ferroelectric orthorhombic hafnium dioxide, vacancy–F complex (Va$_\text{Hf}$–F$_\text{O}$) by DFT-HSE06 (remark: F_O–v_Hf can rearrange into a lower defect; v_Hf(-4) may not be converged; v_Hf can rearrange into a lower defect) => binding energy of the complex for Fermi energy at mid-gap (positive = bound) 1.72 eV